crystal; space group; system; functional; net cell magnetic moment change ΔM for one added F atom [μ_B]
V3C2; #63; fluorine interstitial; DFT (r2SCAN); 0.00